PBE+D3(BJ) run on ordered GaSe0.5S0.5, sheet (remark: doubtful) finished: IP = 5.93 eV